DFT results

gas-phase reaction [ZnH(OiPr)]2 → 2 ZnH(OiPr); CCSD(T)//PBE0-D3(BJ) (remark: not checked against measurements); enthalpy of dissociation at 298 K 184.8 kJ/mol
the gas-phase reaction [Ga(NEtMe)]2 → 2 Ga(NEtMe); CCSD(T)//PBE0-D3(BJ) (remark: not checked against measurements); enthalpy of dissociation at 298 K 92.6 kJ/mol
gas-phase reaction [BH2F]2 → 2 BH2F; ωB97M(2)//PBE0-D3(BJ) (remark: not checked against measurements); enthalpy of dissociation at 298 K 57.6 kJ/mol
the gas-phase reaction [Be(NEtMe)2]2 → 2 Be(NEtMe)2; r2SCAN-D4//PBE0-D3(BJ) (remark: not checked against measurements); enthalpy of dissociation at 298 K 215.3 kJ/mol
gas-phase reaction [MgH2]2 → 2 MgH2; ωB97M(2)//PBE0-D3(BJ) (remark: not checked against measurements); enthalpy of dissociation at 298 K 127.0 kJ/mol
gas-phase reaction [Cd(OH)2]2 → 2 Cd(OH)2; ωB97M-V//PBE0-D3(BJ) (remark: not checked against measurements; a structure keeps a stray imaginary mode); enthalpy of dissociation at 298 K 146.5 kJ/mol; Δ$_r$G (298 K, 1 bar) 102 kJ/mol; Δ$_r$G (500 K, 1 bar) 68 kJ/mol; Δ$_r$G (700 K, 1 bar) 36 kJ/mol
the gas-phase reaction [Lu(OH)3]2 → 2 Lu(OH)3; PBE0-D3(BJ) (remark: not checked against measurements); enthalpy of dissociation at 298 K 285.2 kJ/mol; entropy of reaction, ΔS$_{rxn}$ (T = 298 K, P = 1 bar) 176 J/(mol K)
gas-phase reaction [ZnMeEt]2 → 2 ZnMeEt; r2SCAN-D4//PBE0-D3(BJ) (remark: not checked against measurements; the dimer is a loose pair); enthalpy of dissociation at 298 K 23.8 kJ/mol
gas-phase reaction [AlH2(NEt2)]2 → 2 AlH2(NEt2); ωB97M(2)//PBE0-D3(BJ) (remark: not checked against measurements); enthalpy of dissociation at 298 K 233.0 kJ/mol
the gas-phase reaction [InMe2(OtBu)]2 → 2 InMe2(OtBu); r2SCAN-D4//PBE0-D3(BJ) (remark: not checked against measurements); enthalpy of dissociation at 298 K 217.0 kJ/mol
gas-phase reaction [GaH]2 → 2 GaH; r2SCAN-D4//PBE0-D3(BJ) (remark: not checked against measurements); enthalpy of dissociation at 298 K 137.0 kJ/mol
the gas-phase reaction [AlH2Cl]2 → 2 AlH2Cl; PBE0-D3(BJ) (remark: not checked against measurements); enthalpy of dissociation at 298 K 133.5 kJ/mol; entropy of reaction, ΔS$_{rxn}$ (T = 298 K, P = 1 bar) 150 J/(mol K)